First-principles data

rhombohedral Pd₅PbSn (space group R3m, rhombohedral) by LAK (remark: doubtful: it includes the strain energy of another functional's geometry) → formation energy from the elements -0.2 eV atom⁻¹